Simulation summary

Sc3Al2N5 in C2/m, +1.5% uniaxial strain along [100] / DFT (PBEsol) / lattice constant a 10.22 Å / lattice constant b 3.042 Å / lattice constant c 7.496 Å / density 4.223 g/cm³ / mean distance to the nearest neighbour 2.117 Å / shortest distance from Al to its first shell of neighbours 2.081 Å
YSnGe in Cmcm / DFT (PBE) / density of states within about 0.2 eV of the Fermi level 0.470 states/eV per atom
ordered NiGe0.25Si0.75 in Pm, pressurized to 16 GPa / PET-OMat-S (machine-learned potential) (remark: doubtful: it relaxed to a cell whose proportions differ from the given one's by over 8%) / volume 11.5 Å³/atom
ThCr2Si2-type BaRu2As2 / PET-OMAD-S (machine-learned potential) (remark: without LO-TO splitting) / top optical phonon 277 cm-1
In2Ga2Se3Te in P3m1 / MACE-MPA-0+D3(BJ) (machine-learned potential) / volume 27.8 Å³/atom
Sc5Ga2N7 in R-3m / PET-OMat-S+D3(BJ) (machine-learned potential) / volume 10.7 Å³/atom
Sr2ZrRuO6 in I4/m, +3.6% biaxial strain parallel to (001) / DFT (PBEsol) / density of states within about 0.2 eV of the Fermi level 0.271 states/eV per atom / spin polarisation near the Fermi level -89.84 % / largest spin moment on one atom 1.395 μB / energy relative to the unstrained cell 31.86 meV/atom / mean in-plane stress, positive in tension 10.72 GPa
ScBa2Cu3O7 in Pmmm / DFT (PBE) / energy of formation -1.76 eV/atom